ωB97X-D3(BJ) run on gas-phase silylation reaction MoI4 + SiH2Cl2 → Mo(SiHCl2)I3 + HI finished: Mo–Si internuclear separation for the new bond in the first-listed product = 2.43 Å, MBO(Mo–Si) for the new bond in the first product = 1.00, Hirshfeld charge q(Mo) in the first product = 0.30 e, H-I distance (new bond, second product) = 1.61 Å, Mayer bond order (MBO) of the newly formed H–I bond in the second product = 0.99
ωB97X-D3(BJ) run on the gas-phase silylation MoOF4 + Si2Cl6 → MoO(SiCl3)F3 + SiCl3F finished: Mo–Si internuclear separation for the new bond in the first-listed product = 2.54 Å, MBO(Mo–Si) for the new bond in the first product = 0.88, Hirshfeld charge q(Mo) in the first product = 0.92 e, Si-F distance (new bond, second product) = 1.58 Å, Mayer bond order (MBO) of the newly formed Si–F bond in the second product = 1.18, Hirshfeld atomic charge of Si in the second reaction product = 0.42 e